Calculated properties

With HSE06@PBE, we obtain for the yttrium thallium zinc phosphide Y3TlZnP4 in No. 215 (biaxial ε∥ = -1.6%, (001) plane) a calculated smallest direct gap of 2.178 eV.